Computed values

HgNa2S2 (space group Cmce) by the study of doping limits (r2SCAN, against HSE06's band edges) → n-type pinning energy below the CBM 0.13 eV
spinel MgSc2Se4 (space group Fd-3m) by the study of doping limits (r2SCAN, against HSE06's band edges) → n-type pinning energy below the CBM -0.30 eV, p-type pinning energy relative to the VBM -0.04 eV, higher of the two doping limits, each measured into the gap from its band edge -0.04 eV